Computed values

With TASK on r²SCAN+rVV10 geometries, we obtain for γ-InSe (R3m) with As on 2% of the Se sites (3.4×10²⁰ cm⁻³) (bulk layered crystal, periodic array of neutral dopants, site beside 3 In (in its layer's lower half, along z), at the undoped r2SCAN+rVV10 lattice, site symmetry 3m, no spin-orbit coupling) (remark: not checked against measurements; another form is close in energy, and other methods may prefer it) a doping-induced shift of the lowest sublevel of the split valence band edge of -0.502 eV, a Bloch spectral weight of the lowest level of the split VBM of 10 %, an energy of the second-lowest VBM-derived level in the doped crystal relative to the undoped VBM of 0.107 eV and a second-lowest-sublevel spectral weight of the split valence band edge Ev of 90 %.
Calculations on a Si atom (in SiH3; bonded to 3 H, and to N of the surface) of reacted SiH4 (split into SiH3 (on N) and H (on Ga)) on bare, unpassivated (10-10) GaN (areal coverage of 1.01 per square nanometer) with r²SCAN on r²SCAN+rVV10 geometries (remark: other products may be lower) yield a Bader charge on Si in the ground state of 2.70 e, a Bader charge on core-ionised Si, counting the hole's positive charge of 1.95 e and a core-hole-induced increase in the adsorbate's Bader electron count (overestimates CT) of 0.50.
With r2SCAN meta-GGA, we obtain for silicon carbide (space group F-43m, #216) (tensile axis ∥ [211], all other σij = 0) a Young's modulus E in the linear elastic regime of 492 GPa.
Calculations on Y replacing Zr paired with La replacing Zr (YZr–LaZr) in monoclinic zirconia (defect charge of 0) with r2SCAN meta-GGA (remark: such values missed their lab check, which had only other elements) yield a ΔEB(Zr 3d) w.r.t. perfect bulk (initial-state approx., 1 atom, 3.0 Å from defect center) of -0.10 eV and a ΔEB(Zr 3d) w.r.t. perfect bulk (initial-state approx., 1 atom, 4.7 Å from defect center) of 0.25 eV.
Calculations on the reaction Sr* + F* + CF3COOH(g) → Sr(CF3COO)* + HF(g) at a top Sr atom (originally bonded to 7 F) on (111) facet of SrF2 (1.29 nm² surface cell) with rev-vdW-DF2//r²SCAN+rVV10 (remark: not checked against measurements) yield a ligand uptake energy (negative = exothermic) of -0.06 eV.
With harmonic transition-state theory on r²SCAN+rVV10//rev-vdW-DF2, we obtain for the dissociation of adsorbed SiF2N(CH3)2 into adsorbed SiFN(CH3)2 and F on the Co/Si-terminated CoSi2(110) surface (remark: the same calculation in rev-vdW-DF2 missed its lab check on barriers) a log10 of the forward rate coefficient in s⁻¹ at 200 °C of 5.4, a log10 of the forward rate coefficient in s⁻¹ at 300 °C of 6.8 and a log10 of the forward rate coefficient in s⁻¹ at 400 °C of 7.8.
With harmonic transition-state theory on RPBE//rev-vdW-DF2, we obtain for dissociation of adsorbed TiBr4 into TiBr3* and Br* on Al-terminated Al3Ti(110) bearing 5.7 C2H5 per nm² (surface cell area 1.4 nm²) (remark: the barrier may be too high, as the path starts above the reactants' lowest state; the program warned about an electronic state; the layer rearranges into a higher form than its reference, and a lower one may exist; only an estimate, as no saddle converged; may be too fast, as any rise to the separated fragments isn't counted; the reactant is unbound in this method, so this means little) a log10 of the forward rate coefficient in s⁻¹ at 200 °C of -6.7, a log10 of the forward rate coefficient in s⁻¹ at 300 °C of -3.3 and a log10 of the forward rate coefficient in s⁻¹ at 400 °C of -1.0.
Calculations on bond scission in SiH3Cl* yielding SiH3* + Cl* on Si-terminated TaSi2(10-12) after adsorption of an additional 11.8 Si atoms nm⁻² (surface cell area 1.53 nm²) with r²SCAN+rVV10//rev-vdW-DF2 (remark: the same calculation in rev-vdW-DF2 missed its lab check on clean surfaces' barriers; it binds differently on the clean surface) yield a change in transition-state energy from the clean surface, with both energies relative to the gas of 0.76 eV.